Simulation summary

Calculations on SrO2 (P42/mnm) with TPSS (remark: doubtful: it includes the strain energy of another functional's geometry) yield a relative energy vs. the C2/c polymorph of 93.69 meV/atom.